La2Au4Zn3Cd (C222) | WC (remark: doubtful: it includes the strain energy of another functional's geometry) | energy of mixing ΔE<sub>mix</sub> (reference states: LaAu<sub>2</sub>Zn<sub>2</sub> and LaAu<sub>2</sub>Cd<sub>2</sub>, both in space group I4/mmm): 5.845 meV per atom
CdZnAu<sub>2</sub>La (F222, orthorhombic) | WC (remark: doubtful: it includes the strain energy of another functional's geometry) | energy of mixing ΔE<sub>mix</sub> (reference states: LaAu<sub>2</sub>Zn<sub>2</sub> and LaAu<sub>2</sub>Cd<sub>2</sub>, both in space group I4/mmm): 15.57 meV per atom